Computed values

TiSn3S8 (P3m1, No. 156), ε_[1-100] = -2%, uniaxial by HSE06+D3(BJ) -> theoretical E_gap 1.27 eV
Y2C3N6 (R-3c, No. 167), biaxial ε_∥ = +1.2%, (0001) plane by r²SCAN -> theoretical E_gap 4.42 eV